Calculated properties

KAgIrF$_{7}$ (C2/c); DFT-r2SCAN; stabilisation energy of non-collinear magnetic order with respect to the lowest-energy collinear order 0.0 meV per magnetic atom; noncollinear stabilization energy with the crystal structure held fixed 0.0 meV per magnetic atom; E(lowest coplanar or collinear) − E(noncoplanar) 0.0 meV per magnetic atom; energy gain ΔE of the lowest spin order identified, collinear or noncollinear, vs. the candidate's own order 0.0 meV per magnetic atom; m$_{net}$ per magnetic atom (spins free to rotate) 0.00 μ_B; μ₀M (noncollinearity allowed) 0.00 T
MnAlB (Cmcm); DFT-r2SCAN; stabilisation energy of non-collinear magnetic order with respect to the lowest-energy collinear order 0.0 meV per magnetic atom; noncollinear stabilization energy with the crystal structure held fixed 0.0 meV per magnetic atom; E(lowest coplanar or collinear) − E(noncoplanar) 0.0 meV per magnetic atom; energy gain ΔE of the lowest spin order identified, collinear or noncollinear, vs. the candidate's own order 0.0 meV per magnetic atom; m$_{net}$ per magnetic atom (spins free to rotate) 0.00 μ_B; μ₀M (noncollinearity allowed) 0.00 T
Fe$_{2}$O$_{3}$ (C2/c); r²SCAN+U+rVV10; stabilisation energy of non-collinear magnetic order with respect to the lowest-energy collinear order 0.0 meV per magnetic atom; noncollinear stabilization energy with the crystal structure held fixed 0.0 meV per magnetic atom; E(lowest coplanar or collinear) − E(noncoplanar) 0.0 meV per magnetic atom; energy gain ΔE of the lowest spin order identified, collinear or noncollinear, vs. the candidate's own order 0.0 meV per magnetic atom; m$_{net}$ per magnetic atom (spins free to rotate) 0.00 μ_B; μ₀M (noncollinearity allowed) 0.00 T
Fe$_{5}$O$_{8}$ (C2/m); DFT-r2SCAN; stabilisation energy of non-collinear magnetic order with respect to the lowest-energy collinear order 0.0 meV per magnetic atom; noncollinear stabilization energy with the crystal structure held fixed 0.0 meV per magnetic atom; E(lowest coplanar or collinear) − E(noncoplanar) 0.0 meV per magnetic atom; energy gain ΔE of the lowest spin order identified, collinear or noncollinear, vs. the candidate's own order 0.0 meV per magnetic atom; m$_{net}$ per magnetic atom (spins free to rotate) 0.80 μ_B; μ₀M (noncollinearity allowed) 0.34 T
Fe$_{2}$MnGa (P4/mmm); DFT-r2SCAN; stabilisation energy of non-collinear magnetic order with respect to the lowest-energy collinear order 28.1 meV per magnetic atom; noncollinear stabilization energy with the crystal structure held fixed 27.2 meV per magnetic atom; E(lowest coplanar or collinear) − E(noncoplanar) 0.0 meV per magnetic atom; energy gain ΔE of the lowest spin order identified, collinear or noncollinear, vs. the candidate's own order 28.1 meV per magnetic atom; angle between moments on the nearest non-collinearly aligned neighbours 57 degrees; m$_{net}$ per magnetic atom (spins free to rotate) 2.03 μ_B